PBE0-D3(BJ) run on gaseous Y(guan)3, guan: N,N'-diisopropyl-2-dimethylamidoguanidinato finished: molecular dipole moment = 0.00 D, energy of the highest occupied molecular orbital = -5.53 eV, theoretical HOMO/LUMO gap, ΔEH-L = 5.28 eV, vibrational zero-point energy = 2282.3 kJ/mol, S°_298 = 1089 J/(mol K), harmonic IR peak position of the most intense band = 1557 cm-1
r²SCAN run on amorphous phase of In-Ga-Zn-O with 2:1:1 cation stoichiometry, Ga atom (bonded to 5 O at 1.88 to 2.02 Å), melt-quench model no. 4, without defects (remark: such values missed their lab check; a learned potential made the glass) finished: gallium-71 quadrupolar coupling C_Q = 15.0 MHz, electric field gradient asymmetry parameter = 0.69
PBEsol ΔSCF on r2SCAN+rVV10 geometries run on clean RuAl(110), F atom (bonded to Si, and to Ru of the surface) of intact adsorbed SiF4, at a coverage of 1.00/nm² (remark: not checked against measurements; partly dissociated, with a bond stretched by over 18%; at best metastable, as a reacted form is lower) finished: F 1s binding energy plus the adsorbate-free surface's work function minus the 1s binding energy of F bonded to Si in gaseous SiF4 = -4.39 eV
PBEsol on HSE06 geometries run on silicon (Si), pair made of the C interstitial and C at a substitutional site, charge -1, spin 1/2, about C2v symmetry, nucleus: C with 1 C at 1.44 Å and 2 Si at 1.89 Å, part of the defect and with the most spin finished: ¹³C Fermi contact term a = 42.2 MHz, dipolar part of the ¹³C hyperfine interaction, (A∥ − A_iso)/2 = 40.6 MHz, ∫(ρ↑ − ρ↓) dV over the atom's Voronoi cell = 0.448 electrons
RPBE ΔSCF on r2SCAN+rVV10 geometries run on clean Cu(111) surface, surface Cu atom (bonded to 9 Cu, and to Ru of the adsorbate; 0.2 Å below the adsorbate-free surface's top heavy atom) beside the adsorbed product of the step RuCp2 → Ru(C5H5)* + C5H5*, at a coverage of 1.14/nm² (remark: its lab check passed, but had no case like this; the product may have lower forms) finished: Fermi-referenced Cu 2p3/2 XPS binding energy calibrated to a single measured peak = 932.88 eV, Cu 2p3/2 BE shift from the substrate signal = 0.07 eV
B2GP-PLYP-D3(BJ)//ωB97X-D3(BJ) run on gas-phase ion-pair formation e⁻ + SiH3Ph → SiH2Ph⁺ + H⁻ + e⁻ (remark: not checked against measurements) finished: thermochemical threshold Eth(0 K) = 9.92 eV
LC-ωPBE-D3(BJ)/SMD//B3LYP-D4 run on cleavage of the Si–Si bond in the Si cluster model SiH(SiH3)(OH)-SiH3 by H3PO4 in water, adduct-free direct pathway, 1 M etchant, 3 added explicit waters (remark: this method missed its lab check) finished: Gibbs energy change ΔG for forming the prereaction complex from the separated reactants at 25 °C = 26.4 kJ/mol, Gibbs free energy of the transition state (Si–O formation, Si–Si cleavage and 2 H transfers) relative to the separated reactants at 25 °C = 120.7 kJ/mol, Gibbs free energy of the product complex relative to the separated reactants at 25 °C = -62.9 kJ/mol
LAK ΔSCF on r2SCAN geometries run on amorphous Ga-Zn oxide (Ga:Zn = 1:1), Zn atom (neighbours O at 1.94, 1.98 and 2.01 Å; H at 1.70 Å; nearest metal Ga at 2.81 Å; 1.7 Å from the defect) at an O vacancy holding two H (charge 0; as two H on metals; the missing O was bonded to 2 Ga and 1 Zn; nearest metals Ga at 1.8 Å, Zn at 1.9 Å, Ga at 2.2 Å, Zn at 3.2 Å and Ga at 3.2 Å) (remark: not checked against measurements; a learned potential made the glass) finished: XPS chemical shift ΔEb of the Zn 2p level relative to its mean in the defect-free film = 0.01 eV
PBEsol on HSE06 geometries run on aluminum nitride (AlN), N-on-Al antisite defect, charge -3, spin 1/2, about C1 symmetry, nucleus: Al with 5 N at 1.83 to 2.17 Å, 1.97 Å from the atom with the most spin (remark: the isotropic part lacks core polarization) finished: ²⁷Al isotropic hyperfine coupling constant = -11.6 MHz, axial part b of the aluminum-27 hyperfine interaction (A∥ = A_iso + 2b) = 0.54 MHz
ωB97X-D3(BJ) run on exchange reaction NbBr5(g) + AlI3(g) → NbBr4I(g) + AlBrI2(g) finished: entropy change of the reaction at 298 K and 1 bar = 17.7 J/(mol K), ΣZPE(products) − ΣZPE(reactants) = 0.0 kJ/mol
r2SCAN on r2SCAN+rVV10 geometries run on hydrogenated amorphous silicon carbonitride (SiCN:H) with 39% H (modelled as Si36N22C28H54), reaction Si-H + H2S → Si-SH + H2 of one molecule with one Si-H bond, at one 1.49 Å bond picked as typical, with the attacked Si bonded to H at 1.49, N at 1.73, N at 1.78 and C at 1.95 Å, and the leaving H to 1 Si (remark: the same calculation in r2SCAN+rVV10 missed its lab check on reaction energies; the glass is a bond-switching model) finished: reaction energy (relative to the gas-phase molecule and pristine glass, by-product in the gas phase, negative if exothermic) = 0.15 eV
rev-vdW-DF2 run on elementary step SiCl2N(C(CH3)(NCH3))(CH3)* → SiCl2* + Me-amd* on CsCl-structured RuSi(110) with mixed Ru/Si termination, Me-amd: N,N'-dimethylacetamidinate (remark: not checked against measurements) finished: ΔrE for separately adsorbed species = 0.11 eV
HSE run on ordered Hf0.5Zr0.5O2 (space group P21, no. 4), C atom occupying an O lattice site, chemically ordered alloy, host site 2a with 2 Zr/2 Hf/4 O coordination, d_avg = 2.38 Å (remark: this charge state isn't settled) finished: d_min(C–O), q = +6 = 1.37 Å, Δr(C) from the lattice site, q = +6 = 1.88 Å, d_min(C–O), q = +4 = 1.41 Å, Δr(C) from the lattice site, q = +4 = 1.44 Å, d_min(C–O), q = +3 = 1.39 Å, Δr(C) from the lattice site, q = +3 = 1.53 Å
ωB97M-V//ωB97X-D3(BJ) run on reactant complex (RC) of the protolysis RhCl(PF3)2(g) + CH3OH(g) → Rh(CH3O)(PF3)2(g) + HCl(g), 2S+1 = 1 (remark: not checked against measurements) finished: relative enthalpy at 298 K (vs. separated reactants) = -114.3 kJ/mol
B2GP-PLYP-D3(BJ)//ωB97X-D3(BJ) run on gas-phase dissociation SiCl2(thf) → SiCl2 + THF, thf: tetrahydrofuran (remark: not checked against measurements) finished: bond dissociation energy at 0 K = 0.84 eV
PBEsol ΔSCF on r2SCAN+rVV10 geometries run on bare TiN(100), F atom (in F5Mo; bonded to Mo) of the adsorbed product of the step MoF6 → MoF5* + F*, coverage 0.86 per nm² (remark: its lab check passed, but had no case like this; the program warned about the relaxation's electronic state; may be in another magnetic state; the product may have lower forms) finished: Fermi-referenced F 1s XPS binding energy calibrated to a single measured peak = 683.27 eV
rev-vdW-DF2 run on elementary step CF* -> C* + F* on the Rh(111) surface (remark: this method missed its lab check) finished: reaction barrier measured from the adsorbed reactant = 1.49 eV
rev-vdW-DF2 run on atomic oxygen bound to Mo(110) in the presence of 2.3 preadsorbed Cp ligands per nm², in-plane cell area 1.75 nm² finished: smallest bond length between O of the adsorbate and Mo of the surface = 2.04 Å
r2SCAN+rVV10 run on wurtzite AlN with Y on 16.7% of the cation sites, (0001) film at -3% biaxial strain, one quasi-random Al40Y8N48 cell, uniform polarization reversal through the layered hexagonal structure finished: switched charge density along c divided by two (Ps) = 136.5 μC/cm2, mean anion shift relative to the cation sublattice = 1.292 Å, effective charge per anion over the polarisation reversal path = -2.90 e
HSE06-D3(BJ)//r2SCAN+rVV10 run on amorphous Si3N4 film surface with NH2 and NH site densities of 4.3 and 4.3 nm⁻², respectively, reaction Ru(dmbd)(CO)3 → RuC9H10O3(NH2)* (in which the surface's Si-N bond parts, with what it took from the surface in brackets; Ru(dmbd)(CO)3 = tricarbonyl(2,3-dimethylbutadiene)ruthenium), A = 1.16 nm² per cell (remark: not checked against measurements; its edge-sharing tetrahedra may be unusually reactive; one patch of a glass that a learned potential made; the slab has a lower form) finished: energy of the adsorbed products relative to the separated reactants = -0.71 eV
r²SCAN run on 3C-silicon carbide (space group F-43m, no. 216), As atom occupying a Si lattice site, q = +1 finished: As-C bond length (4 nearest C atoms) = 1.93 Å, harmonic arsenic–carbon stretch constant for the 4 closest carbon atoms = 10.5 eV/Å²
r²SCAN run on single layer of In2S3 adopting an α-In2Se3-type lattice, at +2% biaxial strain, in a form with sixfold metals and the middle anion centred (AbCaB), on the polar form's lattice (remark: not checked against measurements) finished: energy measured from that of the polar configuration = 164.70 meV per 5-atom cell
r2SCAN+rVV10 run on silanol-terminated SiO2(101) in the α-cristobalite structure, αOH = 4.9 OH/nm² (single silanols only), reaction O-Hf(NEt2)3* → O-HfH(NEt2)2* + EtN=CHMe (β-hydride elimination; following O-H* + Hf(NEt2)4 → O-Hf(NEt2)3* + HNEt2; the grafted Hf is bonded to one O and one OH of the surface), A = 1.63 nm² per surface cell finished: d(Hf–H) at the TS (bond formed) = 2.04 Å, TS bond length of the C–H bond that is cleaved = 1.68 Å, TS bond length of the Hf–N bond that is cleaved = 1.97 Å, lower bound on the imaginary mode frequency at the first-order saddle point = 1077 cm-1
r²SCAN run on ruthenium (Ru) (space group P63/mmc, no. 194), suspended 1.51 nm diameter [2-1-10]-oriented nanowire, 36 atoms/cell, 300 K, I ∥ wire axis, site-projected within atomic spheres (remark: magnetic here, unlike the bulk, perhaps spuriously; functionals differ widely on its moments; its moments gain little, and may vanish with more k-points; the k-mesh may miscount a channel) finished: ballistic conductance projected onto the under-coordinated atoms, normalised to the total = 59.0 %